DFT results

r2SCAN with HSE06's shift predicts that amorphous tantalum scandium oxide (Sc/(Ta+Sc) = 0.13) (remark: a learned potential made the glass) has a theoretical Tauc gap energy ET of 4.71 eV and a RI at 633 nm of 2.066.
r2SCAN predicts that a-As–Sb–Se (24 at.% As, 35 at.% Sb and 41 at.% Se) (remark: a learned potential made the glass) has a DC dielectric constant of 29.9.